[PET-OMat-S (machine-learned potential)] GaInN6Y4 (P2/m, no. 10) (remark: without LO-TO splitting): highest Γ-point phonon frequency = 564 cm-1
[r²SCAN] HfPtSi (F-43m, no. 216), pressure: 2.5 GPa (remark: without LO-TO splitting): highest Γ-point phonon frequency = 269 cm-1
[HSE06] TaPd2 (Cmcm), -0.8% biaxial strain in the (001) plane (remark: without LO-TO splitting): highest Γ-point phonon frequency = 231 cm-1
[PBEsol] CuGa2V (P4/mmm, no. 123) (remark: without LO-TO splitting): highest Γ-point phonon frequency = 290 cm-1
[PBEsol] O3PdSr (P6322, no. 182) (remark: without LO-TO splitting): highest Γ-point phonon frequency = 609 cm-1
[r²SCAN] Br2CaCl2Sr (P-1, no. 2) (remark: without LO-TO splitting): highest Γ-point phonon frequency = 221 cm-1
[rev-vdW-DF2] CdGeN2 (I-4m2, no. 119) (remark: without LO-TO splitting): highest Γ-point phonon frequency = 870 cm-1
[rVV10] HfPtSe6Sn (R3, no. 146), biaxially strained by +2.4% in the (0001) plane (remark: without LO-TO splitting): highest Γ-point phonon frequency = 197 cm-1
[r²SCAN+D4] Cl6Rb2S (Fm-3m, no. 225), +1% [111] uniaxial strain (remark: without LO-TO splitting): highest Γ-point phonon frequency = 344 cm-1
[HSE06] Ti4CdC2P (P-6m2) (remark: without LO-TO splitting): highest Γ-point phonon frequency = 618 cm-1
[SevenNet-l3i5 (machine-learned potential)] Al3In2N4Sb (R3m, no. 160) (remark: doubtful: it relaxed to a cell whose proportions differ from the given one's by over 8%; without LO-TO splitting): highest Γ-point phonon frequency = 679 cm-1
[r²SCAN] In2GaAl3As6 (P31m) (remark: without LO-TO splitting): highest Γ-point phonon frequency = 350 cm-1
[MACE-MPA-0 (machine-learned potential)] Ag3HgTi4 (I4/mmm, no. 139) (remark: without LO-TO splitting): highest Γ-point phonon frequency = 211 cm-1
[r²SCAN] Heusler Co2FeGe, +1.6% [111] uniaxial strain (remark: without LO-TO splitting): highest Γ-point phonon frequency = 255 cm-1
[PBEsol] Be4Se5Zn (R3m, no. 160) (remark: without LO-TO splitting): highest Γ-point phonon frequency = 563 cm-1
[SevenNet-0 (machine-learned potential)] MgRuCuSi (F-43m) (remark: without LO-TO splitting): highest Γ-point phonon frequency = 312 cm-1